DFT results

## tetragonal O3SrTi, Zn_Ti, charge -1, spin 1/2, about C1 symmetry, nucleus: Sr with 12 O at 2.51 to 2.97 Å, 2.51 Å from the atom with the most spin
PBEsol on HSE06 geometries results
remark: this charge is never the stable one; some of the distortion may be the host's own; the isotropic part lacks core polarization
strontium-87 Fermi-contact hyperfine coupling: 2.80 MHz
dipolar hyperfine coupling constant T of ⁸⁷Sr (A∥ = a_iso + 2T): -0.27 MHz

## HfZrO4 [Pc], Sr on Hf's site next to Ti on Hf's site, polar orthorhombic phase, Hf and Zr in alternate (001) planes, charge -1, spin 1/2, about C1 symmetry, nucleus: Sr with 8 O at 2.33 to 3.02 Å, part of the defect, 2.33 Å from the atom with the most spin
PBEsol on HSE06 geometries results
remark: this charge is never the stable one; the isotropic part lacks core polarization
strontium-87 Fermi-contact hyperfine coupling: -14.3 MHz
dipolar hyperfine coupling constant T of ⁸⁷Sr (A∥ = a_iso + 2T): -6.73 MHz